Calculated properties

With r²SCAN+rVV10 with HSE06 band edges, we obtain for a Pt vacancy defect in PtN2S2 (space group #12) (equilibrated with the crystal's decomposition phases) (remark: further charges may be stable) a formation energy for E_F in the middle of the band gap of 2.88 eV.
With r²SCAN with HSE06 band edges, we obtain for substitutional N on the O site in BiTa7O19 (space group #188) (crystallographic site 12l, frac. coords. 0.1 0.38 0.06, growth regime where the defect forms most easily) (remark: further charges may be stable) a formation energy for E_F in the middle of the band gap of 2.62 eV.
With r²SCAN with HSE06 band edges, we obtain for substitutional C on the As site in InGa7As8 (space group #216) (Wyckoff position 16e (0.13, 0.13, 0.13), at the chemical potential limit most favorable to the defect) a formation energy (charge 0, Fermi level at VBM) of 2.18 eV and a formation energy (charge -1, Fermi level at VBM) of 2.21 eV.
With r²SCAN+U, we obtain for the (100) facet of SrCrF6 (space group #12) (terminated by F over 2 F, from the bulk band edges) an ionization energy of 8.0 eV.
Calculations on the (113) facet of rorisite (CaClF) (space group #129) (terminated by Cl over Ca) with r2SCAN meta-GGA yield an energy of occupied surface states above the valence band maximum of 0.35 eV and an average surface stress (f_xx + f_yy)/2 (positive in tension) of 0.2 N/m.
With HSE06 hybrid DFT, we obtain for interstitial H in Bi2S6O21 (space group P-1) an E(-1/+1) - E_VBM of 3.37 eV and an E_CBM - E(-1/+1) of 2.65 eV.
Calculations on the (010) facet of AsOF (space group #9) (terminated by AsF over O, from the bulk band edges) with HSE06 hybrid DFT yield an electron affinity of 1.8 eV.
With r2SCAN meta-GGA, we obtain for the (010) facet of CuWO3F2 (space group #11) (terminated by half a layer of Cu over OF) a shift of the outer Cu atoms toward the vacuum, relative to the slab midplane of -1.53 Å.
With r2SCAN meta-GGA, we obtain for the (001) surface of SrCaCuGeSi2 (space group Fmmm) (ending in half a plane of Ca over Ge) an average surface stress (f_xx + f_yy)/2 (positive in tension) of -0.8 N/m.
Calculations on a self-trapped electron in half-Heusler TiCoSb (space group F-43m) with r2SCAN meta-GGA (remark: no self-trapped carrier was found) yield a polaron binding energy of 0.00 eV.
Calculations on a randomly mixed alloy of VCrO3 (space group #167) with r²SCAN+U yield a ΔE_mix of 9.0 meV per atom, a ΔH_mix/[x(1 − x)] of 0.090 eV per shared site, a net spin moment m_s of 0.00 Bohr magnetons per atom, a theoretical density of 5.04 g cm⁻³ and a relative volume deviation from Vegard's law of 0.1 %.
Calculations on antisite Zn on the As sublattice in K4ZnAs2 (space group #166) with r²SCAN+rVV10 with HSE06 band edges yield an E(0/+1) - E_VBM of 0.69 eV and an E_CBM - E(0/+1) of 0.74 eV.
Calculations on a Li vacancy defect in LiSi2N3 (space group #36) with HSE06 hybrid DFT (remark: further charges may be stable) yield an E(-1/0) - E_VBM of 0.89 eV and an E_CBM - E(-1/0) of 5.61 eV.
Calculations on the (0001) facet of Zr5ZnSb3 (space group #193) (terminated by Zr2Zn over Zr3Sb3 and, on the other side, terminated by Zr3Sb3 over Zr2Zn) with r2SCAN meta-GGA yield a surface energy γ̄ (mean of top and bottom surfaces) of 1.53 J/m² and a tensile surface stress averaged over both faces and all in-plane directions of 1.8 N/m.
Calculations on Cr on Mg's site in BaMg5Bi4 (space group P-3m1) (site 2d at 1/3 2/3 0.2, in the growth that favours it most) with r²SCAN+rVV10 with HSE06 band edges yield a formation energy (charge +2, Fermi level at VBM) of 1.66 eV, a formation energy (charge +1, Fermi level at VBM) of 1.17 eV, a formation energy (charge 0, Fermi level at VBM) of 1.18 eV and a formation energy (charge -1, Fermi level at VBM) of 1.48 eV.
Calculations on a neutral O vacancy defect in Ba2Ta15O32 (space group #148) (Wyckoff position 6c at (0, 0, 0.24), O-rich limit) with r2SCAN meta-GGA yield an energy of formation with atoms fixed at their unrelaxed positions of 6.09 eV and a change in net magnetisation of 0.0 Bohr magnetons.